monoclinic FrAu₃S₂ [C2/m]; DFT (PBEsol); average volume per atom 29.3 A^3/atom
orthorhombic fluorine [Cmce]; MACE-MPA-0+D3(BJ) (machine-learned potential) (remark: doubtful: it relaxed to a cell whose proportions differ from the given one's by over 8%); wavenumber of the lowest-lying optical phonon at the Brillouin zone centre (negative if imaginary) 24.38 1/cm
Ba2LiAgP2 [C2/m]; DFT (PBEsol) (remark: doubtful); static dielectric constant ε_0 26.1
Ta7NbPt2 [Amm2]; BEEF-vdW; average volume per atom 17.8 A^3/atom
wurtzite beryllium sulfide, (11-20) plane strained biaxially by +0.75%; SCAN0; average volume per atom 14.4 A^3/atom
orthorhombic ZrNb₂C [Cmmm]; r2SCAN+SOC; ΔH_f -0.47 eV per atom
rhombohedral Ag₂SrSnCl₆ [R3]; DFT (r2SCAN); theoretical E_g^dir 3.408 eV
rhombohedral In₃Ga₂As₂Sb₃ [R3m]; SevenNet-0 (machine-learned potential); ΔH_f -0.17 eV per atom
tetragonal LaIr₂Zn₂B [P4/mmm]; DFT (r2SCAN); electrical resistivity at 300 K 24.0 micro-ohm cm
Ti3Ag4 [I4/mmm]; DFT (r2SCAN) (remark: without LO-TO splitting); highest optical phonon frequency at Γ 286 1/cm
cubic CrIr₃ [Pm-3m]; PET-OMat-S (machine-learned potential); average volume per atom 13.9 A^3/atom
tetragonal ZnPdAu₆ [I4/mmm]; hybrid DFT (HSE06); theoretical band gap 0.00 eV